| Compound | Space group | Method | Result |
|---|---|---|---|
| VCrNi4 | Pmmm | r2SCAN | density 8.42 g/cm³; E_hull (compound itself excluded from the hull) 38 meV/atom; cohesive energy E_c 4.57 eV/atom; DOS(E_F) 0.80 per eV per atom |
| FeTlF4 | No. 189 | r2SCAN+U+rVV10 | density 5.91 g/cm³ |
| BiO5P | No. 15 | r2SCAN | density 5.53 g/cm³; E_hull (compound itself excluded from the hull) 223 meV/atom; cohesive energy E_c 4.41 eV/atom |
| Mn2Li10O7 | No. 119 | r2SCAN | density 2.83 g/cm³; E_hull (compound itself excluded from the hull) 17 meV/atom; cohesive energy E_c 4.18 eV/atom |
| AlReSi | No. 107 | PBE | net spin moment 0.00 μB/atom |
| CoHfH6 | No. 12 | r2SCAN | site magnetic moment (max.) 0.93 Bohr magnetons; saturation magnetic polarisation J_s 0.00 T; energetic preference for ferromagnetism over the lowest-lying alternative ordering -24 meV per magnetic atom |
| LiFeO5P | No. 67 | r2SCAN+U | density 3.38 g/cm³; E_hull (compound itself excluded from the hull) 184 meV/atom; DOS(E_F) 0.19 per eV per atom |
| Pd2RbI4 | No. 47 | r2SCAN+rVV10 | enthalpy of formation -0.52 eV/atom |